Simulation summary

Task: estimate the rev-vdW-DF2 result for Nb3IrPt2 intermetallic (P4/mmm).
Answer: cell volume per atom 16 Å3/atom